Simulation summary

HSE06+D3(BJ) predicts that a 2D sheet of HfVS2Se2 [C2/m, #12] (2 layers) has a computed E_g of 0.00 eV. HSE06 hybrid DFT gives a (110) slab of HfNH [F-43m, #216] (5.2 Å film) a computed E_g of 2.19 eV.